| Crystal | Symmetry | Case | Method | Remark | Migration volume (positive if pressure raises the barrier) [Å³] | Slope of migration energy vs. tensile biaxial strain in the (001) plane [meV/%] | Minimum strain derivative of the migration barrier over orientations, uniaxial stress along [100] (tensile strain positive) [meV/%] | Maximum strain derivative of the migration barrier over orientations, uniaxial stress along [100] (tensile strain positive) [meV/%] |
|---|---|---|---|---|---|---|---|---|
| hexagonal lanthana | P-3m1, #164 | Sn hopping between interstitial positions, path: the lowest for long-range travel within one plane, charge +4 | r2SCAN | a rival form or path lies close; not checked against measurements | 9.1 | 0 | -29 | 18 |